* C12H30N2O14 (No. 2): r2SCAN+rVV10 elastic stiffness C11 18.6 GPa, elastic stiffness C12 8.3 GPa, elastic stiffness C13 7.8 GPa, elastic stiffness C22 16.9 GPa, elastic stiffness C23 9.0 GPa, elastic stiffness C33 28.0 GPa